harmonic transition-state theory on r2SCAN+rVV10//rev-vdW-DF2 run on H-transfer step from adsorbed SiH3Cl to the Cu(111) surface, SiH3Cl* → SiH2Cl* + H* (remark: the same calculation in rev-vdW-DF2 missed its lab check on barriers) finished: log10 of the forward rate constant in s⁻¹ (200 °C) = 13.0, log10 of the forward rate constant in s⁻¹ (300 °C) = 13.1, log10 of the forward rate constant in s⁻¹ (400 °C) = 13.1, log10 of the backward rate constant in s⁻¹ (300 °C, per site at unit coverages) = 8.8, log10 of the reaction probability per collision from the gas (300 °C) = 0.0
harmonic transition-state theory on RPBE//rev-vdW-DF2 run on the reaction CHCCHCHCC* → CHCCH* + CHCC* on Si-terminated IrSi(011) (axes b < a < c) finished: log10 of the forward rate constant in s⁻¹ (200 °C) = -8.2, log10 of the forward rate constant in s⁻¹ (300 °C) = -4.4, log10 of the forward rate constant in s⁻¹ (400 °C) = -1.7, log10 of the backward rate constant in s⁻¹ (300 °C, per site at unit coverages) = 3.5
harmonic transition-state theory on optB88-vdW//rev-vdW-DF2 run on AlClF2* ⟶ AlF2* + Cl* at the Al-terminated (110) facet of γ-phase TiAl (remark: the same calculation in rev-vdW-DF2 missed its lab check on barriers) finished: log10 of the forward rate constant in s⁻¹ (200 °C) = 7.6, log10 of the forward rate constant in s⁻¹ (300 °C) = 8.6, log10 of the forward rate constant in s⁻¹ (400 °C) = 9.2, log10 of the backward rate constant in s⁻¹ (300 °C, per site at unit coverages) = 11.9, log10 of the reaction probability per collision from the gas (300 °C) = 0.0
harmonic transition-state theory on optB88-vdW//rev-vdW-DF2 run on the reaction C2H5* → CH3CH* + H* on Al-terminated RuAl(100) (remark: the same calculation in rev-vdW-DF2 missed its lab check on barriers) finished: log10 of the forward rate constant in s⁻¹ (200 °C) = -6.5, log10 of the forward rate constant in s⁻¹ (300 °C) = -3.2, log10 of the forward rate constant in s⁻¹ (400 °C) = -0.8, log10 of the backward rate constant in s⁻¹ (300 °C, per site at unit coverages) = 2.9
harmonic transition-state theory on rev-vdW-DF2 run on the reaction Nb(cyclo[CCHCHCHCH])(Cp)* → Nb(Cp)* + cyclo[CCHCHCHCH]* on Si-terminated NbSi2(10-12) (remark: this method missed its lab check on barriers; the barrier may be far too high, as the path may not begin at the reactant's lowest pose) finished: log10 of the forward rate constant in s⁻¹ (200 °C) = 6.3, log10 of the forward rate constant in s⁻¹ (300 °C) = 7.6, log10 of the forward rate constant in s⁻¹ (400 °C) = 8.5
harmonic transition-state theory on optB88-vdW//rev-vdW-DF2 run on the reaction CH2CCHC* → CHCCHC* + H* on Ir(111) (remark: the same calculation in rev-vdW-DF2 missed its lab check on barriers) finished: log10 of the forward rate constant in s⁻¹ (200 °C) = 2.9, log10 of the forward rate constant in s⁻¹ (300 °C) = 4.7, log10 of the forward rate constant in s⁻¹ (400 °C) = 6.0, log10 of the backward rate constant in s⁻¹ (300 °C, per site at unit coverages) = 5.7
harmonic transition-state theory on RPBE//rev-vdW-DF2 run on H-transfer step from adsorbed CH3N(CH3)CH2CHN(CH3)CH3 to the Co(0001) surface, CH3N(CH3)CH2CHN(CH3)CH3* → CH3N(CH3)CHCHN(CH3)CH3* + H* finished: log10 of the forward rate constant in s⁻¹ (200 °C) = 7.7, log10 of the forward rate constant in s⁻¹ (300 °C) = 8.6, log10 of the forward rate constant in s⁻¹ (400 °C) = 9.3, log10 of the backward rate constant in s⁻¹ (300 °C, per site at unit coverages) = 6.7
harmonic transition-state theory on rev-vdW-DF2 run on formation of dmap* and SiH* from SiHOCH(CH2N(CH3)2)(CH3)* on the (111) surface of nickel, dmap: 1-dimethylamino-2-propoxide (remark: this method missed its lab check on barriers) finished: log10 of the forward rate constant in s⁻¹ (200 °C) = 2.9, log10 of the forward rate constant in s⁻¹ (300 °C) = 4.7, log10 of the forward rate constant in s⁻¹ (400 °C) = 5.9, log10 of the backward rate constant in s⁻¹ (300 °C, per site at unit coverages) = 6.7
harmonic transition-state theory on optB88-vdW//rev-vdW-DF2 run on the reaction CH2C* → CHC* + H* on Ru/Si-terminated CsCl-type RuSi(110) (remark: the same calculation in rev-vdW-DF2 missed its lab check on barriers) finished: log10 of the forward rate constant in s⁻¹ (200 °C) = -1.6, log10 of the forward rate constant in s⁻¹ (300 °C) = 1.1, log10 of the forward rate constant in s⁻¹ (400 °C) = 2.9, log10 of the backward rate constant in s⁻¹ (300 °C, per site at unit coverages) = 7.1
harmonic transition-state theory on r2SCAN+rVV10//rev-vdW-DF2 run on SiH2I2(a) → SiHI2(a) + H(a) on CoSi2(110)-Co/Si (remark: the same calculation in rev-vdW-DF2 missed its lab check on barriers; it probably has a faster way to split; no saddle was found on the path) finished: log10 of the forward rate constant in s⁻¹ (200 °C) = 10.3, log10 of the forward rate constant in s⁻¹ (300 °C) = 10.9, log10 of the forward rate constant in s⁻¹ (400 °C) = 11.3, log10 of the backward rate constant in s⁻¹ (300 °C, per site at unit coverages) = 1.0, log10 of the reaction probability per collision from the gas (300 °C) = 0.0
harmonic transition-state theory on RPBE//rev-vdW-DF2 run on SiH3SiH2SiH2* dissociation to SiH2SiH2* and SiH3* on the silicon-terminated hexagonal MoSi2(10-11) surface (remark: a bond is so stretched that an adsorbate may be little more than its pieces; only an estimate, as no saddle converged; further bonds break past the saddle) finished: log10 of the forward rate constant in s⁻¹ (200 °C) = 2.7, log10 of the forward rate constant in s⁻¹ (300 °C) = 4.5, log10 of the forward rate constant in s⁻¹ (400 °C) = 5.7
harmonic transition-state theory on rev-vdW-DF2 run on the reaction N2H4* → 2 NH2* on Rh(211) (remark: this method missed its lab check on barriers) finished: log10 of the forward rate constant in s⁻¹ (200 °C) = 10.5, log10 of the forward rate constant in s⁻¹ (300 °C) = 11.0, log10 of the forward rate constant in s⁻¹ (400 °C) = 11.4, log10 of the backward rate constant in s⁻¹ (300 °C, per site at unit coverages) = -8.2, log10 of the reaction probability per collision from the gas (300 °C) = 0.0